DFT results

compound; theory; remark; formation energy (against Ru(s), H2O(g) and H2(g)) [eV]
Ru(OH) adsorbed on the Ru (101̄1) facet; rev-vdW-DF2; this method missed its lab check; -0.15